HfZrO4 (P-1), C on Hf's site, an ordered alloy by DFT (r2SCAN) => distance from the C atom to its nearest neighbour, O (charge 0) 1.28 Å, displacement of the C atom from the lattice site (charge 0) 1.31 Å, distance from the C atom to its nearest neighbour, O (charge -1) 1.36 Å, displacement of the C atom from the lattice site (charge -1) 1.05 Å
baddeleyite-type hafnium dioxide, carbon on the oxygen site (C_O), Wyckoff 4e, neighbour shell 3 × Hf + 1 × O, d_avg = 2.19 Å by hybrid DFT (HSE06) (remark: this charge state isn't settled) => distance from the C atom to its nearest neighbour, O (charge +4) 1.31 Å, displacement of the C atom from the lattice site (charge +4) 1.17 Å, distance from the C atom to its nearest neighbour, O (charge +3) 1.39 Å, displacement of the C atom from the lattice site (charge +3) 1.03 Å, distance from the C atom to its nearest neighbour, O (charge +1) 1.40 Å, displacement of the C atom from the lattice site (charge +1) 0.91 Å
bixbyite indium sesquioxide (Ia-3), carbon on the indium site (C_In), at the 24d position, 6 × O at ⟨d⟩ = 2.19 Å by hybrid DFT (HSE06) => distance from the C atom to its nearest neighbour, O (charge +1) 1.27 Å, displacement of the C atom from the lattice site (charge +1) 1.16 Å
ordered PbZr0.5Ti0.5O3 (R3m), carbon on the lead site (C_Pb), site 3a, first coordination shell 9 × O, average site–O distance 2.77 Å by DFT (r2SCAN) (remark: this charge state isn't settled) => distance from the C atom to its nearest neighbour, O (charge +2) 1.28 Å, displacement of the C atom from the lattice site (charge +2) 1.57 Å, distance from the C atom to its nearest neighbour, O (charge 0) 1.31 Å, displacement of the C atom from the lattice site (charge 0) 1.63 Å, distance from the C atom to its nearest neighbour, O (charge -3) 1.38 Å, displacement of the C atom from the lattice site (charge -3) 2.36 Å
alpha-quartz silicon(IV) oxide (P3_221), carbon on the silicon site (C_Si) by DD-RSH-CAM => distance from the C atom to its nearest neighbour, O (charge -2) 1.40 Å, displacement of the C atom from the lattice site (charge -2) 0.11 Å